First-principles data

optB86b-vdW on r²SCAN geometries gives dissolved La in IrO2 [P42/mnm] (rich limits set by the pure elements or spontaneous vacancies, ignoring other compounds) (remark: the same calculation in r2SCAN missed its lab check; this route is in doubt) an equilibrium E_a for Ir-vacancy-assisted diffusion from the ground-state site, Ir-rich of 6.41 eV and an O-rich equilibrium activation enthalpy of diffusion via V_Ir, with its most stable site as the zero of energy of 3.57 eV.
optB86b-vdW on r²SCAN geometries predicts that Mo solute in iridium monosilicide [Pnma] (element-rich limits at μ_i = μ_i(pure element) or where a vacancy formation energy reaches zero, other compounds neglected) (remark: the same calculation in r2SCAN missed its lab check; this route is in doubt) has an equilibrium E_a for Ir-vacancy-assisted diffusion from the ground-state site, Ir-rich of 4.50 eV and a Si-rich equilibrium activation enthalpy of diffusion via V_Ir, with its most stable site as the zero of energy of 2.95 eV.